Computed values

With HSE06, we obtain for a (3 0 -1)-oriented surface of cadmium zinc sulfide (CdZnS2) in Cm, No. 8 (Cd2Zn2S3 termination above S, from the bulk band edges) a CBM depth below vacuum of 4.18 eV.